formula & space group & case & measured & functional & remark & work function φ [eV] \\
\hline
Al$_4$Mn & - & (110) slab, film thickness ~9 Å, {210}-oriented with respect to the parent cubic axes, Ga in place of the outermost Al & - & optPBE-vdW & - & 4.54 \\
Se$_6$SnVZr & Cm & atomically thin sheet, 2 layers thick & - & r2SCAN meta-GGA & doubtful & 5.89 \\
Hf$_2$Si(10$\bar{1}$0) surface & P$\bar{6}$2m & thickness t = 12.5 Å & - & v2-sregTM & - & 4.00 \\
Cu & R-3m & (10-11) surface, 10.8 Å film & Cu (fcc, Fm-3m): work function = 4.6 eV & r2SCAN meta-GGA & - & 4.74 \\
Ti3RhPt2 & P4/mmm & (101) surface, 10.9 Å film & - & WC & - & 4.16 \\
Cl$_2$Lu$_2$Sn & P$\bar{3}$m1 & atomically thin sheet, 1 ML & - & HSE06+D3(BJ) & - & 3.36 \\
Br$_6$Rb$_2$W(111) surface & Fm$\bar{3}$m & thickness t = 6.0 Å & - & optB88-vdW & - & 4.40 \\
SrPdP & I41md & (100) surface, 8.4 Å film & - & DFT (PBEsol) & - & 3.25 \\
Co$_2$Ni$_2$Pt(110) surface & I4/mmm & thickness t = 5.5 Å & - & DFT (PBEsol) & - & 5.14 \\
Nb2MoZn & P4/mmm & (110) surface, 6.9 Å film & - & rev-vdW-DF2 & - & 4.92 \\
CsCl-type LiTl(110) surface & - & thickness t = 16.9 Å & - & DFT (PBEsol) & - & 3.59 \\
O$_2$V(110) surface & Cmcm & thickness t = 14.0 Å & O2V (P21/c): work function = 4.81 eV & DFT (PBEsol) & - & 4.55 \\
NiRu(11$\bar{2}$0) surface & P3m1 & thickness t = 5.2 Å & - & DFT (PBEsol) & - & 4.55 \\
AlCaNi & - & (010) slab, film thickness ~8 Å, plane indexed on the ordered lattice, Pt replacing the outermost Ni atoms & - & HSE06 hybrid DFT & - & 3.10 \\
CCrGeMn$_2$(100) surface & I4/mcm & thickness t = 5.2 Å & - & DFT (PBEsol) & doubtful & 4.05 \\
CuSr & - & (11$\bar{2}$0) slab, approximately 8 Å thick & - & DFT (PBEsol) & - & 2.89 \\
VPd5 & Cmmm & (010) surface, 11.4 Å film & - & r2SCAN+rVV10 & - & 4.82 \\
Ag$_3$CuIn$_3$(0001) surface & P6$_3$/mmc & thickness t = 11.2 Å & - & r2SCAN+D3(BJ)-ATM & - & 4.36 \\
Si$_6$V$_2$W(001) surface & C222 & thickness t = 12.7 Å & - & r2SCAN+SOC & - & 4.12 \\
Mo$_3$Ta$_2$(0001) surface & R$\bar{3}$m & thickness t = 13.9 Å & - & r2SCAN+SOC & - & 3.78 \\
HfSTe & P3m1 & sheet, 1 layer & - & optB86b-vdW & - & 4.82 \\
PtY$_3$(001) surface & Pnma & thickness t = 6.4 Å & - & HISS & doubtful & 3.45 \\
Al$_3$Au$_3$La(010) surface & Pmmn & thickness t = 10.6 Å & - & DFT (PBEsol) & - & 4.21 \\
AgPdSr$_2$(110) surface & Fm$\bar{3}$m & thickness t = 5.3 Å & - & DFT (PBEsol) & doubtful & 2.37 \\
CoCuGe$_2$Hf$_2$(11$\bar{2}$0) surface & P3m1 & thickness t = 6.1 Å & - & r2SCAN meta-GGA & - & 4.30 \\
AsSn & - & (110) slab, approximately 12 Å thick, with Al on the outermost Sn sites & - & r2SCAN meta-GGA & - & 4.59 \\
Ag$_2$Ca$_4$Sr(001) surface & P2$_1$/m & thickness t = 8.2 Å & - & DFT (PBEsol) & - & 2.65 \\
tetragonal SiU$_3$(101) surface & - & thickness t = 9.7 Å & - & HSE03 & - & 3.47 \\
FeNb$_2$Ta$_3$(010) surface & Cmmm & thickness t = 13.5 Å & - & DFT (PBEsol) & - & 4.72 \\
La4GeSb & P21/m & (001) surface, 8.6 Å film & - & HSEsol & - & 3.57 \\
Ge$_2$LaPd(001) surface & Cmcm & thickness t = 4.4 Å & - & r2SCAN meta-GGA & - & 3.99 \\
Rh$_5$W$_4$Zn(110) surface & P4/mmm & thickness t = 3.9 Å & - & HISS & doubtful & 4.60 \\